Simulation summary

compound & system & method & charge on the B atom from Hirshfeld population analysis (HPA) [e] & Hirshfeld charge q(CH3) of each methyl ligand [e] & summed Hirshfeld atomic charges of the phenyl ligand [e] \\
\hline
gaseous BMe2Ph & name: dimethyl(phenyl)borane & ωB97X-D3(BJ) & 0.19 & -0.07 & -0.06 \\